crystal  system  theory  remark  E(parent bulk) − E(monoclinic P21/c bulk) [meV per cation]
isolated slab with 3 metal-atom layers built from bulk ferroelectric Pca21 Hf0.5Zr0.5O2 in the (100) orientation  polar axis c, Hf and Zr in alternate planes, bare, faces named by its polarization as cut  PBEsol on r²SCAN+rVV10 geometries  not checked against measurements  55.2
a free-standing (110) film of 6 cation layers cut from tetragonal (P42/nmc) ZrO2  indexed on a 3.6 × 3.6 × 5.2 Å cell, with 1 × (O added as a peroxide) on each face per 26 Å² cell  one-shot HSE06 on r²SCAN+rVV10 orbitals and geometries  not checked against measurements  96.6
(111)-cut slab of cubic HfO2 (P-43m) with 3 cationic layers and vacuum on both sides  bare, held to its symmetry  r²SCAN on r²SCAN+rVV10 geometries  not checked against measurements  176.4